Calculated properties

crystal	case	method	remark	result
2H-WS2 (P63/mmc) with N on 1% of the S sites (3.7×10²⁰ cm⁻³)	bulk layered crystal, periodic array of neutral dopants, at the undoped r2SCAN+rVV10 lattice	r²SCAN on r²SCAN+rVV10 geometries	the same calculation in HSE06 missed its lab check	change in m_opt with SOC relative to without SOC (undoped host, RBA, matched hole density) 0.0 %
MoS₂ (2H polytype, P63/mmc) containing 5.8×10²⁰ V atoms per cm³ on 3.12% of its Mo lattice sites	regular array of neutral impurities in a bulk layered crystal clamped at its undoped r2SCAN+rVV10 lattice	r²SCAN on r²SCAN+rVV10 geometries	the same calculation in HSE06 missed its lab check	change in m_opt with SOC relative to without SOC (undoped host, RBA, matched hole density) 0.0 %
2H-WSe₂ (P63/mmc) containing 2.0×10²¹ cm⁻³ substitutional Cl_Se defects (6.25% of Se sites)	regular array of neutral impurities in a bulk layered crystal clamped at its undoped r2SCAN+rVV10 lattice	r²SCAN on r²SCAN+rVV10 geometries	the same calculation in HSE06 missed its lab check	SOC-induced change in the optical effective mass (undoped host, rigid-band approximation, same electron concentration) 14 %